DFT results

We ran r²SCAN on an O atom (bonded to 4 In; 3.17 Å from the defect) at interstitial H (charge -1; as H on metal; nearest metals In at 1.8 Å, In at 2.2 Å, Ga at 3.0 Å, Zn at 3.6 Å and In at 3.7 Å) in amorphous indium gallium zinc oxide with an atomic ratio of In:Ga:Zn = 3:2:1 (remark: such values missed their lab check; a learned potential made the glass; usually not the lowest form at this charge; includes a lasting rearrangement of the glass) and found that its quadrupole coupling C_Q of ¹⁷O is -3.00 MHz and its field-gradient asymmetry η is 0.60.